Relaxed structures from a DFT study of the aqueous equilibrium [WO2(C2HO4)(C2O4)(OH)]²⁻ + C2H2O4 ⇌ [WO(C2O4)3]²⁻ + 2 H2O; ligand, in any protonation state: oxalate

They can include metastable forms and fragments. Learned potentials proposed many of the starting structures.

A dissolved species (6 C, 13 O and 1 W atoms, charge -2, singlet), relaxed in B3LYP-D4 in a continuum of water:
20
pbc="F F F"
W 0.11 -0.29 -0.599
O -1.952 -0.674 -0.569
C -2.81 0.125 -1.127
O -4.013 -0.047 -1.185
C -2.101 1.352 -1.724
O -0.807 1.281 -1.529
O -2.669 2.257 -2.296
O -0.254 -1.871 0.683
C -0.502 -1.657 1.944
O -0.719 -2.526 2.767
C -0.496 -0.143 2.315
O -0.24 0.603 1.286
O -0.715 0.237 3.451
O 1.925 -0.892 0.267
C 3.006 -0.18 0.164
O 4.095 -0.464 0.626
C 2.737 1.104 -0.638
O 1.484 1.161 -1.017
O 3.576 1.945 -0.882
O 0.345 -1.322 -1.938

A dissolved species (6 C, 2 H, 14 O and 1 W atoms, charge -2, singlet), relaxed in B3LYP-D4 in a continuum of water:
23
pbc="F F F"
W 0.022 0.622 0.872
O -0.359 -0.334 -0.966
C -0.09 -1.256 -1.816
O -0.872 -2.108 -2.215
C 1.358 -1.26 -2.414
O 2.213 -0.354 -2.001
O 1.659 -2.085 -3.255
O 1.542 -0.806 1.09
C 1.314 -2.007 1.529
O 2.15 -2.882 1.663
C -0.174 -2.196 1.874
O -0.847 -1.11 1.64
O -0.635 -3.235 2.311
O -2.035 0.854 0.96
C -2.658 1.886 0.47
O -3.859 2.071 0.513
C -1.668 2.865 -0.185
O -0.449 2.416 -0.095
O -2 3.909 -0.71
O 0.286 1.312 2.411
O 1.664 1.271 -0.022
H 1.533 2.162 -0.389
H 1.906 0.264 -1.264

A dissolved species (6 C, 2 H, 14 O and 1 W atoms, charge -2, singlet), relaxed in B3LYP-D4 in a continuum of water:
23
pbc="F F F"
W -1.535 1.007 -0.416
O 2.757 0.776 2.081
C 2.03 -0.183 2.217
O 2.361 -1.231 2.956
C 0.627 -0.32 1.553
O 0.283 0.667 0.838
O 0.008 -1.365 1.784
O -1.154 2.936 0.116
C -0.214 3.647 -0.455
O 0.035 4.806 -0.187
C 0.568 2.844 -1.537
O 0.116 1.646 -1.669
O 1.49 3.356 -2.157
O -1.001 -0.826 -1.015
C -1.423 -2.031 -0.77
O -2.509 -2.35 -0.331
C -0.384 -3.134 -1.099
O -0.655 -4.309 -0.987
O 0.783 -2.651 -1.487
O -2.705 1.292 -1.66
O -2.503 0.677 0.981
H 1.618 -1.874 2.911
H 1.406 -3.382 -1.668

A dissolved species (6 C, 13 O and 1 W atoms, charge -2, singlet), relaxed in B3LYP-D4 in a continuum of water:
20
pbc="F F F"
W -0.197 -0.002 -0.644
O 0.263 1.976 -0.252
C 0.686 2.336 0.927
O 0.98 3.475 1.241
C 0.785 1.145 1.926
O 0.424 0.027 1.377
O 1.163 1.302 3.074
O -1.911 0.956 0.098
C -2.976 0.296 0.438
O -4.012 0.778 0.853
C -2.763 -1.215 0.244
O -1.561 -1.459 -0.214
O -3.6 -2.058 0.486
O 0.656 -1.842 -0.889
C 1.92 -2.022 -1.181
O 2.449 -3.099 -1.349
C 2.652 -0.673 -1.282
O 1.838 0.31 -1.047
O 3.835 -0.571 -1.547
O -0.632 0.34 -2.259

A dissolved species (6 C, 2 H, 14 O and 1 W atoms, charge -2, singlet), relaxed in B3LYP-D4 in a continuum of water:
23
pbc="F F F"
W -0.191 -0.829 0.379
O -4.406 1.574 0.346
C -3.518 0.856 0.755
O -2.748 1.226 1.758
C -3.343 -0.561 0.12
O -2.165 -1.1 0.08
O -4.344 -1.102 -0.316
O -0.122 -1.069 -1.743
C -0.334 -0.075 -2.544
O -0.336 -0.13 -3.766
C -0.594 1.263 -1.787
O -0.544 1.125 -0.506
O -0.818 2.303 -2.395
O 4.081 0.824 -0.772
C 4.075 0.17 0.244
O 5.167 -0.083 0.944
C 2.791 -0.455 0.854
O 1.729 -0.212 0.161
O 2.878 -1.095 1.89
O -0.441 -0.162 1.977
O 0.207 -2.49 0.649
H -1.961 0.649 1.949
H 4.936 -0.626 1.727

A dissolved species (6 C, 13 O and 1 W atoms, charge -2, singlet), relaxed in B3LYP-D4 in a continuum of water:
20
pbc="F F F"
W -0.113 -0.311 0.606
O 0.246 0.622 -1.258
C 1.245 0.236 -1.989
O 1.572 0.691 -3.071
C 2.033 -0.931 -1.321
O 1.542 -1.279 -0.165
O 3.002 -1.445 -1.848
O 1.612 0.725 1.196
C 1.556 1.897 1.754
O 2.509 2.551 2.135
C 0.098 2.369 1.882
O -0.723 1.475 1.392
O -0.235 3.427 2.372
O -2.119 -0.074 0.308
C -2.855 -0.911 -0.38
O -4.046 -0.797 -0.57
C -1.999 -2.071 -0.92
O -0.759 -1.931 -0.561
O -2.451 -2.982 -1.586
O -0.114 -1.261 2.025

A dissolved species with 12 outer waters (6 C, 24 H, 25 O and 1 W atoms, charge -2, singlet), relaxed in B3LYP-D4 in a continuum of water:
56
pbc="F F F"
W 0.055 -0.029 0.804
O -1.978 -0.037 1.262
C -2.792 0.857 0.796
O -3.995 0.887 0.993
C -2.039 1.9 -0.035
O -0.763 1.627 -0.076
O -2.569 2.863 -0.555
O -0.317 -1.527 2.192
C -0.308 -1.263 3.462
O -0.539 -2.077 4.343
C 0.028 0.222 3.777
O 0.232 0.91 2.704
O 0.077 0.634 4.927
O 1.882 -0.925 1.346
C 3.018 -0.416 0.994
O 4.116 -0.907 1.203
C 2.822 0.925 0.273
O 1.542 1.197 0.142
O 3.723 1.641 -0.1
O -0.109 -1.121 -0.488
O 1.742 1.185 -3.394
H 1.632 2.023 -2.868
H 2.146 1.449 -4.233
O 2.743 -1.016 -2.032
H 2.51 -0.185 -2.503
H 3.717 -1.014 -1.916
O -1.462 -4.563 3.327
H -1.132 -3.72 3.703
H -1.693 -5.101 4.098
O 5.468 -1.078 -1.331
H 5.955 -0.279 -1.585
H 5.221 -0.931 -0.397
O 0.934 -2.768 -3.057
H 1.284 -3.186 -3.858
H 1.684 -2.229 -2.7
O 1.381 3.333 -1.801
H 0.497 3.721 -2.01
H 1.238 2.775 -1.015
O -3.13 -2.553 -0.538
H -3.727 -2.345 0.22
H -3.601 -3.228 -1.049
O -0.54 -0.427 -3.623
H -0.112 -1.296 -3.454
H 0.203 0.213 -3.544
O -4.708 -1.783 1.613
H -4.586 -0.816 1.505
H -5.657 -1.932 1.481
O -1.101 4.385 -2.383
H -1.385 4.092 -3.263
H -1.65 3.863 -1.756
O 0.653 3.392 5.157
H 0.573 3.598 6.1
H 0.452 2.433 5.095
O -2.783 -0.142 -1.962
H -2.88 -0.999 -1.493
H -1.965 -0.235 -2.499

A dissolved species with 12 outer waters (6 C, 24 H, 25 O and 1 W atoms, charge -2, singlet), relaxed in B3LYP-D4 in a continuum of water:
56
pbc="F F F"
W 0.12 -1.507 -0.004
O -1.834 -2.136 0.406
C -2.832 -1.845 -0.374
O -3.982 -2.209 -0.231
C -2.362 -0.95 -1.531
O -1.08 -0.728 -1.467
O -3.103 -0.499 -2.386
O 0.07 -2.284 1.91
C -0.189 -1.52 2.93
O -0.227 -1.896 4.089
C -0.454 -0.041 2.524
O -0.366 0.123 1.244
O -0.71 0.82 3.348
O 2.041 -1.388 0.817
C 3 -0.734 0.24
O 4.157 -0.7 0.62
C 2.488 -0.014 -1.017
O 1.207 -0.254 -1.193
O 3.167 0.667 -1.751
O 0.487 -3.015 -0.73
O 4.235 3.081 -0.353
H 3.8 2.623 -1.091
H 4.999 2.492 -0.148
O -0.03 3.338 0.545
H -0.053 3.007 -0.39
H 0.116 4.293 0.468
O -4.471 3.227 -1.763
H -5.064 3.797 -2.275
H -4.952 2.368 -1.676
O 2.29 2.048 1.462
H 1.467 2.503 1.175
H 2.986 2.427 0.886
O -1.63 -3.814 -2.725
H -0.908 -3.621 -2.104
H -1.548 -3.125 -3.401
O 6.181 1.197 0.22
H 6.718 0.987 -0.559
H 5.517 0.475 0.272
O -5.562 0.704 -1.517
H -6.3 0.501 -2.112
H -4.821 0.152 -1.838
O 0.293 -4.666 4.433
H 0.11 -3.708 4.339
H 0.204 -4.84 5.382
O 3.038 -2.926 -2.305
H 2.199 -3.005 -1.82
H 2.87 -2.228 -2.956
O -2.39 2.147 -3.251
H -2.594 1.201 -3.118
H -3.101 2.612 -2.747
O 0.028 2.317 -1.976
H -0.853 2.268 -2.425
H 0.291 1.392 -1.829
O -0.968 0.608 6.152
H -0.858 0.59 5.178
H -0.837 -0.314 6.422
